crystal	symmetry	case	method	remark	result	measured
fluorite-type NiSi2	-	-	optB88-vdW	-	electronic density of states near the Fermi level (within about 0.2 eV) 0.292 states/eV per atom; mean Fermi velocity ⟨v_F⟩ 6.925 10⁵ m/s	-
wurtzite AlN	P6_3mc	arsenic on the nitrogen site, 1 in 18	HSE06@PBE	-	computed widest DOS gap near the Fermi level E_F 3.868 eV; computed HOMO-LUMO energy gap ΔE_HL 3.868 eV	undoped AlN (2H, P63mc): band gap = 6.2 eV (direct)
SiP	-	selenium on the phosphorus site (site 3 of 3) in a sheet, 1 in 18	AM05	doubtful: it includes the strain energy of another functional's geometry	substitution energy 0.8 eV	-
NiMnP	P-62m	selenium on the phosphorus site (next to 3 Mn and 6 Ni), 16.7% Se	AM05	-	electronic density of states near the Fermi level (within about 0.4 eV) 0.707 states/eV per atom; spin polarization near E_F -39.36 %; net magnetic moment of the simulation cell (spin only) 13.21 Bohr magnetons; highest spin moment of any atom 2.255 Bohr magnetons	-